Crystal & Theory & Separation work [J m-2] & Shortest interatomic distance across the interface [angstrom] & Interface dipole potential [eV] \\
\hline
AlInP$_2$(112) (P$\bar{4}$m2) [zincblende (110)]/RbTbSe$_2$(10$\bar{1}$1) (R$\bar{3}$m) stack & r2SCAN+rVV10 & 0.49 & 2.42 & 1.76 \\